InGaN2 (Pm), Sc substituting for In (site 2 of 3), 1 in 6; r²SCAN; lattice parameter along the a axis 5.820 Å; unit cell dimension b 3.339 Å; cell parameter along the c axis 8.235 Å; ⟨d⟩ from the doped site to its 4 NNs 2.087 Å; relative change in volume per atom -0.666 %
LaNiN (P42/mmc), P substituting for N, 1 in 8; HSE; mean density of states in a window of roughly ±0.4 eV centred on E$_F$ 0.169 states/eV per atom